PbCdTe$_{2}$ (R$\bar{3}$m) by MACE-MPA-0 (machine-learned potential) -> volume 32 Å³ per atom
TiSbSe2Te2 (Pm) by PBE+D3(BJ) -> volume 26 Å³ per atom